{"compound": "ZnCdSi2As4", "space_group": "I-4", "method": "TASK", "remark": "doubtful", "mean electron effective mass [electron masses]": 0.13}